DFT results

Ba6N3HI2 (space group P-3m1) | G0W0@r2SCAN (with r2SCAN's spin-orbit coupling added) | theoretical least direct gap by G0W0 with spin-orbit coupling: 2.11 eV | theoretical excess of the least direct gap over the band gap by G0W0 with spin-orbit coupling: 0.04 eV
Tl3InCl4 (space group #99) | G0W0@r2SCAN (with r2SCAN's spin-orbit coupling added) | theoretical least direct gap by G0W0 with spin-orbit coupling: 2.83 eV | theoretical excess of the least direct gap over the band gap by G0W0 with spin-orbit coupling: 0.24 eV
CaI2 (space group #164) | G0W0@r2SCAN (with r2SCAN's spin-orbit coupling added) | theoretical least direct gap by G0W0 with spin-orbit coupling: 6.46 eV | theoretical excess of the least direct gap over the band gap by G0W0 with spin-orbit coupling: 0.68 eV
BeAl2Se4 (space group #227) | G0W0@r2SCAN (with r2SCAN's spin-orbit coupling added) | theoretical least direct gap by G0W0 with spin-orbit coupling: 2.73 eV | theoretical excess of the least direct gap over the band gap by G0W0 with spin-orbit coupling: 0.00 eV
RbCl5 (space group Fmm2) | G0W0@r2SCAN (with r2SCAN's spin-orbit coupling added) | theoretical least direct gap by G0W0 with spin-orbit coupling: 3.69 eV | theoretical excess of the least direct gap over the band gap by G0W0 with spin-orbit coupling: 0.04 eV
CaZn2AsP (space group #156) | G0W0@r2SCAN (with r2SCAN's spin-orbit coupling added) | theoretical least direct gap by G0W0 with spin-orbit coupling: 1.60 eV | theoretical excess of the least direct gap over the band gap by G0W0 with spin-orbit coupling: 0.04 eV
BaHI (space group #129) | G0W0@r2SCAN (with r2SCAN's spin-orbit coupling added) | theoretical least direct gap by G0W0 with spin-orbit coupling: 4.49 eV | theoretical excess of the least direct gap over the band gap by G0W0 with spin-orbit coupling: 0.00 eV
TlInF6 (space group #148) | G0W0@r2SCAN (with r2SCAN's spin-orbit coupling added) | theoretical least direct gap by G0W0 with spin-orbit coupling: 6.15 eV | theoretical excess of the least direct gap over the band gap by G0W0 with spin-orbit coupling: 0.00 eV
Rb3KI4 (space group #221) | G0W0@r2SCAN (with r2SCAN's spin-orbit coupling added) | theoretical least direct gap by G0W0 with spin-orbit coupling: 6.17 eV | theoretical excess of the least direct gap over the band gap by G0W0 with spin-orbit coupling: 0.00 eV
Zn(NH2)Cl (space group #24) | G0W0@r2SCAN (with r2SCAN's spin-orbit coupling added) | theoretical least direct gap by G0W0 with spin-orbit coupling: 6.64 eV | theoretical excess of the least direct gap over the band gap by G0W0 with spin-orbit coupling: 0.04 eV
BaGa2PH2 (space group #8) | G0W0@r2SCAN (with r2SCAN's spin-orbit coupling added) | theoretical least direct gap by G0W0 with spin-orbit coupling: 1.76 eV | theoretical excess of the least direct gap over the band gap by G0W0 with spin-orbit coupling: 0.00 eV
ZnHCl (space group #19) | G0W0@r2SCAN (with r2SCAN's spin-orbit coupling added) | theoretical least direct gap by G0W0 with spin-orbit coupling: 7.19 eV | theoretical excess of the least direct gap over the band gap by G0W0 with spin-orbit coupling: 0.19 eV
Li4CdAs2 (space group Pmm2) | G0W0@r2SCAN (with r2SCAN's spin-orbit coupling added) | theoretical least direct gap by G0W0 with spin-orbit coupling: 1.65 eV | theoretical excess of the least direct gap over the band gap by G0W0 with spin-orbit coupling: 0.00 eV
MgCdSn2P4 (space group #121) | G0W0@r2SCAN (with r2SCAN's spin-orbit coupling added) | theoretical least direct gap by G0W0 with spin-orbit coupling: 1.19 eV | theoretical excess of the least direct gap over the band gap by G0W0 with spin-orbit coupling: 0.00 eV
LiSbP2Se6 (space group #4) | G0W0@r2SCAN (with r2SCAN's spin-orbit coupling added) | theoretical least direct gap by G0W0 with spin-orbit coupling: 2.24 eV | theoretical excess of the least direct gap over the band gap by G0W0 with spin-orbit coupling: 0.08 eV
Cd2SnSiP4 (space group #82) | G0W0@r2SCAN (with r2SCAN's spin-orbit coupling added) | theoretical least direct gap by G0W0 with spin-orbit coupling: 2.03 eV | theoretical excess of the least direct gap over the band gap by G0W0 with spin-orbit coupling: 0.00 eV
α-LiIO3 | G0W0@r2SCAN (with r2SCAN's spin-orbit coupling added) | theoretical least direct gap by G0W0 with spin-orbit coupling: 6.28 eV | theoretical excess of the least direct gap over the band gap by G0W0 with spin-orbit coupling: 0.05 eV
Ba3Ti3O6(BO3)2 (space group #189) | G0W0@r2SCAN (with r2SCAN's spin-orbit coupling added) | theoretical least direct gap by G0W0 with spin-orbit coupling: 4.69 eV | theoretical excess of the least direct gap over the band gap by G0W0 with spin-orbit coupling: 0.56 eV
BaTeO3 (space group R3m) | G0W0@r2SCAN (with r2SCAN's spin-orbit coupling added) | theoretical least direct gap by G0W0 with spin-orbit coupling: 3.36 eV | theoretical excess of the least direct gap over the band gap by G0W0 with spin-orbit coupling: 0.04 eV
orthorhombic Bi4Ti3O12 (space group #41) | G0W0@r2SCAN (with r2SCAN's spin-orbit coupling added) | theoretical least direct gap by G0W0 with spin-orbit coupling: 4.03 eV | theoretical excess of the least direct gap over the band gap by G0W0 with spin-orbit coupling: 0.15 eV
BaPb2S3 (space group #139) | G0W0@r2SCAN (with r2SCAN's spin-orbit coupling added) | theoretical least direct gap by G0W0 with spin-orbit coupling: 1.45 eV | theoretical excess of the least direct gap over the band gap by G0W0 with spin-orbit coupling: 0.00 eV
Li2AgBiSe3 (space group Cc) | G0W0@r2SCAN (with r2SCAN's spin-orbit coupling added) | theoretical least direct gap by G0W0 with spin-orbit coupling: 2.51 eV | theoretical excess of the least direct gap over the band gap by G0W0 with spin-orbit coupling: 0.28 eV
SnO (space group Cmce) | G0W0@r2SCAN (with r2SCAN's spin-orbit coupling added) | theoretical least direct gap by G0W0 with spin-orbit coupling: 2.72 eV | theoretical excess of the least direct gap over the band gap by G0W0 with spin-orbit coupling: 0.40 eV
Sr(IO3)2 (space group #4) | G0W0@r2SCAN (with r2SCAN's spin-orbit coupling added) | theoretical least direct gap by G0W0 with spin-orbit coupling: 6.05 eV | theoretical excess of the least direct gap over the band gap by G0W0 with spin-orbit coupling: 0.28 eV
Ca3GaAs3 (space group #62) | G0W0@r2SCAN (with r2SCAN's spin-orbit coupling added) | theoretical least direct gap by G0W0 with spin-orbit coupling: 1.27 eV | theoretical excess of the least direct gap over the band gap by G0W0 with spin-orbit coupling: 0.00 eV
Na2GeO3 (space group #36) | G0W0@r2SCAN (with r2SCAN's spin-orbit coupling added) | theoretical least direct gap by G0W0 with spin-orbit coupling: 6.58 eV | theoretical excess of the least direct gap over the band gap by G0W0 with spin-orbit coupling: 0.25 eV
ScInSi2Se6 (space group #146) | G0W0@r2SCAN (with r2SCAN's spin-orbit coupling added) | theoretical least direct gap by G0W0 with spin-orbit coupling: 2.71 eV | theoretical excess of the least direct gap over the band gap by G0W0 with spin-orbit coupling: 0.24 eV
KBa2SbO (space group #123) | G0W0@r2SCAN (with r2SCAN's spin-orbit coupling added) | theoretical least direct gap by G0W0 with spin-orbit coupling: 1.05 eV | theoretical excess of the least direct gap over the band gap by G0W0 with spin-orbit coupling: 0.00 eV
Tl2WO4 (space group #164) | G0W0@r2SCAN (with r2SCAN's spin-orbit coupling added) | theoretical least direct gap by G0W0 with spin-orbit coupling: 5.04 eV | theoretical excess of the least direct gap over the band gap by G0W0 with spin-orbit coupling: 0.20 eV
Te2SO7 (space group #31) | G0W0@r2SCAN (with r2SCAN's spin-orbit coupling added) | theoretical least direct gap by G0W0 with spin-orbit coupling: 5.71 eV | theoretical excess of the least direct gap over the band gap by G0W0 with spin-orbit coupling: 0.13 eV
Sr2H3I (space group #164) | G0W0@r2SCAN (with r2SCAN's spin-orbit coupling added) | theoretical least direct gap by G0W0 with spin-orbit coupling: 4.59 eV | theoretical excess of the least direct gap over the band gap by G0W0 with spin-orbit coupling: 0.50 eV
Pb2(BO3)I (space group P321) | G0W0@r2SCAN (with r2SCAN's spin-orbit coupling added) | theoretical least direct gap by G0W0 with spin-orbit coupling: 4.42 eV | theoretical excess of the least direct gap over the band gap by G0W0 with spin-orbit coupling: 0.17 eV